Q: What does collision-limit rate theory on PBE0-D3(BJ)//ωB97X-D3(BJ) give for the Co(tmeda)Cl2 + AlH(CH3)2 → CoH(tmeda)Cl + Al(CH3)2Cl ligand-transfer reaction in the gas phase (tmeda: tetramethylethylenediamine) (remark: not checked against measurements; no saddle was found, and the real rate may be far lower)?
A: The base-10 logarithm of an upper limit to the limiting high-pressure rate constant k_∞ in cm³ molecule⁻¹ s⁻¹ at 100 °C is -10.4, the base-10 logarithm of an upper limit to the limiting high-pressure rate constant k_∞ in cm³ molecule⁻¹ s⁻¹ at 200 °C is -10.1, the base-10 logarithm of an upper limit to the limiting high-pressure rate constant k_∞ in cm³ molecule⁻¹ s⁻¹ at 300 °C is -9.9 and the base-10 logarithm of an upper limit to the limiting high-pressure rate constant k_∞ in cm³ molecule⁻¹ s⁻¹ at 400 °C is -9.7.

Task: estimate the collision-limit rate theory on PBE0-D3(BJ)//ωB97X-D3(BJ) result for YCl3 + Al(N(CH3)2)3 → Y(N(CH3)2)Cl2 + Al(N(CH3)2)2Cl (ligand exchange, gas phase) (remark: not checked against measurements; no saddle was found, and the real rate may be far lower; the pair may be trapped as a complex).
Answer: base-10 logarithm of an upper limit to the limiting high-pressure rate constant k_∞ in cm³ molecule⁻¹ s⁻¹ at 100 °C -11.3, base-10 logarithm of an upper limit to the limiting high-pressure rate constant k_∞ in cm³ molecule⁻¹ s⁻¹ at 200 °C -10.7, base-10 logarithm of an upper limit to the limiting high-pressure rate constant k_∞ in cm³ molecule⁻¹ s⁻¹ at 300 °C -10.3 and base-10 logarithm of an upper limit to the limiting high-pressure rate constant k_∞ in cm³ molecule⁻¹ s⁻¹ at 400 °C -10.0

Task: estimate the collision-limit rate theory on CCSD(T)//ωB97X-D3(BJ) result for the gas-phase reaction TiH3F + H2 → TiH4 + HF (remark: the same calculation in ωB97M-V missed its lab check on rates; no saddle was found, and the real rate may be far lower).
Answer: base-10 logarithm of an upper limit to the limiting high-pressure rate constant k_∞ in cm³ molecule⁻¹ s⁻¹ at 100 °C -41.5, base-10 logarithm of an upper limit to the limiting high-pressure rate constant k_∞ in cm³ molecule⁻¹ s⁻¹ at 200 °C -34.6, base-10 logarithm of an upper limit to the limiting high-pressure rate constant k_∞ in cm³ molecule⁻¹ s⁻¹ at 300 °C -30.0 and base-10 logarithm of an upper limit to the limiting high-pressure rate constant k_∞ in cm³ molecule⁻¹ s⁻¹ at 400 °C -26.8

Q: What does collision-limit rate theory on ωB97M-V//ωB97X-D3(BJ) give for the exchange reaction TaH3Cl2(g) + BH3(g) → TaH4Cl(g) + BH2Cl(g) (remark: not checked against measurements; no saddle was found, and the real rate may be far lower; the pair may be trapped as a complex)?
A: The base-10 logarithm of an upper limit to the limiting high-pressure rate constant k_∞ in cm³ molecule⁻¹ s⁻¹ at 100 °C is -23.0, the base-10 logarithm of an upper limit to the limiting high-pressure rate constant k_∞ in cm³ molecule⁻¹ s⁻¹ at 200 °C is -19.8, the base-10 logarithm of an upper limit to the limiting high-pressure rate constant k_∞ in cm³ molecule⁻¹ s⁻¹ at 300 °C is -17.8 and the base-10 logarithm of an upper limit to the limiting high-pressure rate constant k_∞ in cm³ molecule⁻¹ s⁻¹ at 400 °C is -16.3.

Task: estimate the collision-limit rate theory on PW6B95-D3(BJ)//ωB97X-D3(BJ) result for the gas-phase protolysis CoCl2 + HN(CH3)2 → Co(N(CH3)2)Cl + HCl (remark: the same calculation in ωB97M-V missed its lab check on rates; no saddle was found, and the real rate may be far lower; the pair may be trapped as a complex).
Answer: base-10 logarithm of an upper limit to the limiting high-pressure rate constant k_∞ in cm³ molecule⁻¹ s⁻¹ at 100 °C -20.0, base-10 logarithm of an upper limit to the limiting high-pressure rate constant k_∞ in cm³ molecule⁻¹ s⁻¹ at 200 °C -17.7, base-10 logarithm of an upper limit to the limiting high-pressure rate constant k_∞ in cm³ molecule⁻¹ s⁻¹ at 300 °C -16.1 and base-10 logarithm of an upper limit to the limiting high-pressure rate constant k_∞ in cm³ molecule⁻¹ s⁻¹ at 400 °C -15.0

Q: What does collision-limit rate theory on PW6B95-D3(BJ)//ωB97X-D3(BJ) give for the gas-phase ligand exchange TiHI3 + AlH3 → TiH2I2 + AlH2I (remark: not checked against measurements; no saddle was found, and the real rate may be far lower; the pair may be trapped as a complex)?
A: The base-10 logarithm of an upper limit to the limiting high-pressure rate constant k_∞ in cm³ molecule⁻¹ s⁻¹ at 100 °C is -14.3, the base-10 logarithm of an upper limit to the limiting high-pressure rate constant k_∞ in cm³ molecule⁻¹ s⁻¹ at 200 °C is -12.8, the base-10 logarithm of an upper limit to the limiting high-pressure rate constant k_∞ in cm³ molecule⁻¹ s⁻¹ at 300 °C is -11.9 and the base-10 logarithm of an upper limit to the limiting high-pressure rate constant k_∞ in cm³ molecule⁻¹ s⁻¹ at 400 °C is -11.2.

Task: estimate the collision-limit rate theory on PW6B95-D3(BJ)//ωB97X-D3(BJ) result for the gas-phase reaction ZrH3Cl + H2 → ZrH4 + HCl (remark: the same calculation in ωB97M-V missed its lab check on rates; no saddle was found, and the real rate may be far lower).
Answer: base-10 logarithm of an upper limit to the limiting high-pressure rate constant k_∞ in cm³ molecule⁻¹ s⁻¹ at 100 °C -39.1, base-10 logarithm of an upper limit to the limiting high-pressure rate constant k_∞ in cm³ molecule⁻¹ s⁻¹ at 200 °C -32.7, base-10 logarithm of an upper limit to the limiting high-pressure rate constant k_∞ in cm³ molecule⁻¹ s⁻¹ at 300 °C -28.5 and base-10 logarithm of an upper limit to the limiting high-pressure rate constant k_∞ in cm³ molecule⁻¹ s⁻¹ at 400 °C -25.6

Task: estimate the collision theory for hard spheres 5 Å across result for the gas-phase abstraction reaction of TiBr4 with GeH3 to give TiBr3 and GeH3Br (remark: not checked against measurements; no saddle was found, and the real rate may be far lower).
Answer: base-10 logarithm of an upper limit to the limiting high-pressure rate constant k_∞ in cm³ molecule⁻¹ s⁻¹ at 100 °C -9.6, base-10 logarithm of an upper limit to the limiting high-pressure rate constant k_∞ in cm³ molecule⁻¹ s⁻¹ at 200 °C -9.5, base-10 logarithm of an upper limit to the limiting high-pressure rate constant k_∞ in cm³ molecule⁻¹ s⁻¹ at 300 °C -9.5 and base-10 logarithm of an upper limit to the limiting high-pressure rate constant k_∞ in cm³ molecule⁻¹ s⁻¹ at 400 °C -9.4

Task: estimate the collision-limit rate theory on PW6B95-D3(BJ)//ωB97X-D3(BJ) result for the gas-phase reaction In(CH3O)2Cl + CH3OH → In(CH3O)3 + HCl (remark: the same calculation in ωB97M-V missed its lab check on rates; no saddle was found, and the real rate may be far lower).
Answer: base-10 logarithm of an upper limit to the limiting high-pressure rate constant k_∞ in cm³ molecule⁻¹ s⁻¹ at 100 °C -24.0, base-10 logarithm of an upper limit to the limiting high-pressure rate constant k_∞ in cm³ molecule⁻¹ s⁻¹ at 200 °C -21.2, base-10 logarithm of an upper limit to the limiting high-pressure rate constant k_∞ in cm³ molecule⁻¹ s⁻¹ at 300 °C -19.3 and base-10 logarithm of an upper limit to the limiting high-pressure rate constant k_∞ in cm³ molecule⁻¹ s⁻¹ at 400 °C -18.0

Q: What does collision theory for hard spheres 5 Å across give for the gas-phase abstraction Co(Me-amd)2 + OH → Co(CH3NC(CH3)NCH2)(Me-amd) + H2O (Me-amd: N,N'-dimethylacetamidinate) (remark: not checked against measurements; no saddle was found, and the real rate may be far lower)?
A: The base-10 logarithm of an upper limit to the limiting high-pressure rate constant k_∞ in cm³ molecule⁻¹ s⁻¹ at 100 °C is -9.3, the base-10 logarithm of an upper limit to the limiting high-pressure rate constant k_∞ in cm³ molecule⁻¹ s⁻¹ at 200 °C is -9.2, the base-10 logarithm of an upper limit to the limiting high-pressure rate constant k_∞ in cm³ molecule⁻¹ s⁻¹ at 300 °C is -9.2 and the base-10 logarithm of an upper limit to the limiting high-pressure rate constant k_∞ in cm³ molecule⁻¹ s⁻¹ at 400 °C is -9.1.

Task: estimate the collision-limit rate theory on PW6B95-D3(BJ)//ωB97X-D3(BJ) result for the gas-phase reaction ScBr2F + HF → ScBrF2 + HBr (remark: the same calculation in ωB97M-V missed its lab check on rates; no saddle was found, and the real rate may be far lower).
Answer: base-10 logarithm of an upper limit to the limiting high-pressure rate constant k_∞ in cm³ molecule⁻¹ s⁻¹ at 100 °C -9.3, base-10 logarithm of an upper limit to the limiting high-pressure rate constant k_∞ in cm³ molecule⁻¹ s⁻¹ at 200 °C -9.2, base-10 logarithm of an upper limit to the limiting high-pressure rate constant k_∞ in cm³ molecule⁻¹ s⁻¹ at 300 °C -9.2 and base-10 logarithm of an upper limit to the limiting high-pressure rate constant k_∞ in cm³ molecule⁻¹ s⁻¹ at 400 °C -9.2

Task: estimate the collision-limit rate theory on ωB97M-V//ωB97X-D3(BJ) result for the exchange reaction HfH2F2(g) + BH3(g) → HfH3F(g) + BH2F(g) (remark: not checked against measurements; no saddle was found, and the real rate may be far lower; the pair may be trapped as a complex).
Answer: base-10 logarithm of an upper limit to the limiting high-pressure rate constant k_∞ in cm³ molecule⁻¹ s⁻¹ at 100 °C -21.8, base-10 logarithm of an upper limit to the limiting high-pressure rate constant k_∞ in cm³ molecule⁻¹ s⁻¹ at 200 °C -19.1, base-10 logarithm of an upper limit to the limiting high-pressure rate constant k_∞ in cm³ molecule⁻¹ s⁻¹ at 300 °C -17.3 and base-10 logarithm of an upper limit to the limiting high-pressure rate constant k_∞ in cm³ molecule⁻¹ s⁻¹ at 400 °C -16.0